Formula; Space group; Case; Theory; Remark; Result
aluminium; No. 225; unsupported nanowire of diameter 2.35 nm with its axis along [100], made, 109 atoms per repeat; DFT-r2SCAN; not checked against measurements; "excess energy over the bulk crystal (0 K) 0.199 eV/atom; excess energy per nominal surface area (0 K) 1.18 J/m²"
[Sn(C2H4NO2)(H2O)2]+ in aqueous media; -; "seesaw, singlet, ligand bound by 1 amine N and 1 carboxyl O; ligand, in any protonation state: glycinate"; ωB97M-V/SMD//B3LYP-D4 with 12 explicit outer waters; -; total intrinsic atomic orbital charge on the outer waters 0.24 e
Ni in place of one Si atom in the top plane of the Ru/Si-terminated CsCl-type RuSi(110) surface; -; -; rev-vdW-DF2; this method missed its lab check on pure metals; "substitution energy (Ni taken from ferromagnetic solid Ni, Si returned to solid Si) 1.70 eV; segregation energy (from the like site 4.2 Å deep, negative if this site is favored) 0.30 eV"
unfunctionalized TiN(100); -; ordered monolayer of the carboxylic acid C13H10O2 (R-COOH → RCOO* + ½ H2, R = biphenyl-4-yl), 3.2 molecules per nm², 2 per cell; rev-vdW-DF2; not checked against measurements; "reaction energy per molecule (from the uncoated surface and the gas, negative if favourable) -2.79 eV; reaction energy per area (from the uncoated surface and the gas, negative if favourable) -8.9 eV/nm²; work function of the uncoated surface 3.19 eV"
an isolated pair of neutral Na and Rb atoms; -; lowest electronic state found, relative to the separate atoms; scalar-relativistic PBE0; not checked against measurements; "interaction energy (1.8 Å apart) 5.108 eV; interaction energy (2 Å apart) 2.667 eV; interaction energy (2.2 Å apart) 1.398 eV; interaction energy (2.4 Å apart) 0.667 eV; interaction energy (2.6 Å apart) 0.200 eV; interaction energy (2.8 Å apart) -0.117 eV"
AuIn2; No. 225; -; PBEsol + Boltzmann transport with electron-phonon scattering; the same calculation in r2SCAN missed its lab check on Hall coefficients for a constant mean free path; "ordinary weak-field Hall coefficient at 295 K (negative if electron-like) 1.68 ×10⁻¹⁰ m³/C; phonon-limited Hall mobility at 295 K 22 cm²/(V s)"
reaction RhCp(CO)2* → RhCp(CO)* + CO* on Rh(111) precovered with 10.2 O per nm²; -; 1.57 nm² cell; rev-vdW-DF2; this method missed its lab check on clean surfaces' barriers; "activation barrier from the adsorbed reactant 0.28 eV; energy of the transition state relative to the gas-phase reactant -2.01 eV; energy of the transition state less that on the clean surface, both relative to the gas 1.11 eV"
a single Cu adatom on Mo(100); -; -; transition-state theory on r²SCAN+rVV10 with PBEsol's prefactor; "this method missed its lab check on barriers; probably depends on the cell's size; the slab's magnetism may be an artefact; the prefactor is assumed, and may be tenfold off"; "rate per path of exchange with a surface atom (25 °C) 2.4e-09 s⁻¹; rate per path of exchange with a surface atom (100 °C) 4.4e-05 s⁻¹; rate per path of exchange with a surface atom (250 °C) 3.3 s⁻¹; rate per path of exchange with a surface atom (400 °C) 1600 s⁻¹"